Simulation summary

[GFN1-xTB (tight binding)] B3PN2 (space group Cmcm) (remark: doubtful: the cell and its end members may not have kept one structure): enthalpy of mixing ΔH_mix from the P63/mmc end members BN and BP = 194.8 meV per atom